DFT results

Calculations on rhombohedral GeTe (germanium monotelluride) (R3m) (polar rhombohedral, shear system (0001)[-12-10], other five stress components relaxed) with PBEsol yield a shear component of the Cauchy stress at an imposed shear strain of 0.7% of 0.20 GPa, a shear component of the Cauchy stress at an imposed shear strain of 1.4% of 0.35 GPa and a shear component of the Cauchy stress at an imposed shear strain of 1.92% of 0.39 GPa.
With RPBE, we obtain for hexagonal BN (boron nitride) (P6<sub>3</sub>mc) (hexagonal wurtzite, shear plane (0001), shear direction [1-100], cell otherwise free to deform) (remark: past the first instability in r2SCAN) a shear component of the Cauchy stress at an imposed shear strain of 28% of 67.5 GPa and a shear component of the Cauchy stress at an imposed shear strain of 28.9% of 67.4 GPa.
With optB88-vdW, we obtain for trigonal SnS<sub>2</sub> (tin(IV) sulfide) (P-3m1) (1T, (0001)[2-1-10] shear, other stresses relaxed) (remark: the indices depend on the axes' setting, which may be turned 180° about c from the usual one) a shear component of the Cauchy stress at an imposed shear strain of 9.6% of 0.47 GPa, a shear component of the Cauchy stress at an imposed shear strain of 10.5% of 0.45 GPa and a shear component of the Cauchy stress at an imposed shear strain of 14% of 0.30 GPa.
With RPBE, we obtain for hexagonal Ge<sub>3</sub>N<sub>4</sub> (germanium(IV) nitride) (P6<sub>3</sub>/m) (structure type β-Si<sub>3</sub>N<sub>4</sub>, shear loading on (0001) parallel to [-12-10], other σ<sub>ij</sub> = 0) a shear component of the Cauchy stress at an imposed shear strain of 21% of 12.5 GPa, a shear component of the Cauchy stress at an imposed shear strain of 22.8% of 13.3 GPa, a shear component of the Cauchy stress at an imposed shear strain of 23.6% of 13.5 GPa and a shear component of the Cauchy stress at an imposed shear strain of 24.1% of 13.4 GPa.
With RPBE, we obtain for cubic CoAl (cobalt aluminide) (Pm-3m) ((110)[001] shear loading, all other σ<sub>ij</sub> = 0) a shear component of the Cauchy stress at an imposed shear strain of 21% of 19.4 GPa, a shear component of the Cauchy stress at an imposed shear strain of 24.5% of 20.1 GPa, a shear component of the Cauchy stress at an imposed shear strain of 28% of 20.2 GPa and a shear component of the Cauchy stress at an imposed shear strain of 31.5% of 19.7 GPa.
With RPBE, we obtain for hexagonal TaN (tantalum mononitride) (P-62m) (ε phase, (11-20)[0001] shear, other stress components relaxed) a shear component of the Cauchy stress at an imposed shear strain of 1.4% of 2.51 GPa, a shear component of the Cauchy stress at an imposed shear strain of 3.5% of 6.23 GPa, a shear component of the Cauchy stress at an imposed shear strain of 7% of 12.1 GPa, a shear component of the Cauchy stress at an imposed shear strain of 10.5% of 17.3 GPa, a shear component of the Cauchy stress at an imposed shear strain of 14% of 21.3 GPa and a shear component of the Cauchy stress at an imposed shear strain of 15.8% of 22.5 GPa.
Calculations on tetragonal Mo<sub>5</sub>Si<sub>3</sub> (pentamolybdenum trisilicide) (I4/mcm) (W<sub>5</sub>Si<sub>3</sub>-type, (110)[1-11] shear, other stress components relaxed) with PBEsol yield a shear component of the Cauchy stress at an imposed shear strain of 1.4% of 1.91 GPa, a shear component of the Cauchy stress at an imposed shear strain of 3.5% of 4.73 GPa, a shear component of the Cauchy stress at an imposed shear strain of 7% of 9.12 GPa, a shear component of the Cauchy stress at an imposed shear strain of 10.5% of 12.9 GPa, a shear component of the Cauchy stress at an imposed shear strain of 14% of 15.7 GPa and a shear component of the Cauchy stress at an imposed shear strain of 17.5% of 17.7 GPa.
With r2SCAN, we obtain for ordered Be-for-Ge substitution (1 per 16 Ge sites) in Ge (germanium) (Fd-3m) (charge-neutral Ge<sub>15</sub>Be cell with F-43m symmetry, sheared on the (111) plane in the [11-2] direction, remaining stresses relaxed to zero) a shear component of the Cauchy stress at an imposed shear strain of 1.4% of 0.51 GPa, a shear component of the Cauchy stress at an imposed shear strain of 3.5% of 1.17 GPa, a shear component of the Cauchy stress at an imposed shear strain of 7% of 2.13 GPa, a shear component of the Cauchy stress at an imposed shear strain of 10.5% of 3.07 GPa, a shear component of the Cauchy stress at an imposed shear strain of 14% of 3.95 GPa and a shear component of the Cauchy stress at an imposed shear strain of 17.5% of 4.77 GPa.